Computed values

Task: estimate the r2SCAN+rVV10 result for the reaction BH3(g) → BH2* + H* (dissociative adsorption) at the two atoms of one dimer (bare Ge and bare Ge) on adsorbate-free Ge(001)-(2×1) strained biaxially by −3.0% in the surface plane (2.41 nm² surface cell).
Answer: TS distance between the B and Ge atoms that become bonded 2.02 Å, TS distance between the H and Ge atoms that become bonded 1.58 Å, transition-state interatomic distance of the B–H bond broken in the reaction 1.90 Å and lower bound on ν‡ (imaginary mode, absolute value) 390 cm⁻¹